Formula; Space group; Method; Remark; Result
ReBa₂RbN₄; Pmn2₁; DFT-r2SCAN; -; "hole effective mass along the a axis 3.5 m_0; m*h,∥c 3.9 m_0; m*h,b 12 m_0"
Pt₂PdSc₃; P4/mmm; DFT-r2SCAN; -; "perceptual lightness L* 76; color coordinate a* -6; b* 40; CIELAB chroma C* 40"
RuN₃H₆OCl₃; P2₁/c; r²SCAN+rVV10; -; "abs(CQ) for O 5.01 MHz; frequency of the uppermost O NQR line 1.50 MHz"
Sn₆Ir₄Sc; I4̄2m; DFT-r2SCAN; -; "G 59.7 GPa; Young's modulus 157 GPa; Poisson ratio 0.31; ρ 10.9 g/cc; bulk modulus B 140 GPa; universal elastic anisotropy index 0.34"
Al₇Pd₄Mg₃; C2/m; DFT-r2SCAN; -; "ε2 at 0.5 eV excluding the intraband (Drude) term 117; ε2 at 0.75 eV excluding the intraband (Drude) term 76; ε2 at 1 eV excluding the intraband (Drude) term 48; ε2 at 1.25 eV excluding the intraband (Drude) term 38; ε2 at 1.5 eV excluding the intraband (Drude) term 31; ε2 at 2 eV excluding the intraband (Drude) term 21"
Cu₂KF₈; I422; DFT-r2SCAN; -; "local magnetic moment on Cu 0.17 μB; local magnetic moment on F 0.08 μB"
YGe; Pnma; DFT-r2SCAN; -; "G 62.1 GPa; Young's modulus 150 GPa; Poisson ratio 0.21; ρ 5.91 g/cc; bulk modulus B 85.5 GPa; universal elastic anisotropy index 0.27"
Rb₃SiS₃; C2/m; r²SCAN+rVV10; -; "mh at 8° to the (001) plane normal 1.3 m_0; m*h,b 1.9 m_0; mh* (8° from a) 5.3 m_0"
PaLiNa₂S₄; P2/m; DFT-r2SCAN; -; "energy above the convex hull 23 meV atom⁻¹; cohesive energy Ec 4.41 eV/atom; ρ 3.94 g/cc; SOC-corrected formation energy -1.682 eV/atom"
TiMnFeSi; F-43m; DFT-r2SCAN; -; net magnetic moment μ 0.25 μB/atom
Co₂MnV; Fm3̄m; r²SCAN with spin–orbit coupling; -; "orbital moment μL of V for spins parallel to the a axis -0.005 μB; orbital moment μL of Mn for spins parallel to the a axis 0.009 μB; orbital moment μL of Co for spins parallel to the a axis 0.040 μB"
Zn₅PdRh₂Mg₂; P4/mbm; DFT-r2SCAN; -; E_form -0.40 eV/atom
TlLiNa₂Cl₆; R3; r²SCAN+rVV10 shifted to the HSE06 gap; -; "direct absorption onset at α = 1 μm⁻¹ 3.88 eV; calculated onset energy in excess of the band gap Eg 0.05 eV; direct absorption onset at α = 10 μm⁻¹ 4.03 eV; optical absorption coefficient for vertical transitions at a wavelength of 589 nm 0.00 per μm; maximum theoretical PV efficiency for a 0.5-micrometer-thick absorber (direct absorption only) 0.1 %"
ZnTbRbTe₃; Cmcm; r²SCAN+rVV10 shifted to the HSE06 gap; -; "n (E ∥ a, λ = 589 nm) 3.01; nb(589 nm) 2.66; refractive index nc at 589 nm 2.90"
PdIn; Cmcm; DFT-r2SCAN; -; "plasma frequency 6.80 eV; vF,rms 10.0 ×10⁵ m/s; resistivity–mean free path product (ρλ) 11.0 ×10⁻¹⁶ Ω m²; lowest free-carrier plasma energy 6.24 eV; highest plasma frequency ωp in any direction 7.26 eV; resistivity scaling figure of merit ρλ for the best axis 10.0 ×10⁻¹⁶ Ω m²"
PtCoSbO₆; P3̄1c; DFT-r2SCAN; -; mean Co spin magnetic moment including the spin polarization it induces 3.99 μB
PbBaO₂; P2₁/c; DFT-HSE06; -; "calculated lowest direct bandgap 3.05 eV; calculated Eg (with SOC) 2.81 eV; calculated lowest direct bandgap including spin-orbit interaction 2.90 eV"
Ba₂SiS; Cmcm; r²SCAN+rVV10; -; worst-axis ρ0λ 623 ×10⁻¹⁶ Ω m²
Pt₅Pd₆Mg; Cmmm; DFT-r2SCAN; -; "ε2 at 3 eV excluding the intraband (Drude) term 11; ε2 at 5 eV excluding the intraband (Drude) term 4.6"
Ga₂Zn₉Ca₃; Immm; DFT-r2SCAN; -; "intensity reflection coefficient at 450 nm 69 %; intensity reflection coefficient at 550 nm 68 %; intensity reflection coefficient at 633 nm 68 %; intensity reflection coefficient at 650 nm 68 %"
PbAuHo; F4̄3m; DFT-r2SCAN; metallic, and in good metals electrons carry most of the heat; "K/μ 2.07; longitudinal sound velocity 3.34 km/s; transverse sound velocity 1.81 km/s; vm 2.02 km/s; Debye temp. 204 K; minimum lattice contribution to the thermal conductivity 0.44 W/mK"
K₂As₂Se₃S; P1; r²SCAN+rVV10; -; "occupied Se 4p band center relative to the valence band maximum -1.93 eV; sulfur 3p occupation number per atom 4.8; occupied S 3p band center relative to the valence band maximum -1.82 eV"
SnAg₃Sc₄; P4/mmm; DFT-r2SCAN; -; "intensity reflection coefficient at 450 nm 39 %; intensity reflection coefficient at 550 nm 43 %; intensity reflection coefficient at 633 nm 46 %; intensity reflection coefficient at 650 nm 47 %"
Bi₃SnY₈Te₄; R3̄m; r²SCAN+rVV10; -; worst-axis ρ0λ 23.5 ×10⁻¹⁶ Ω m²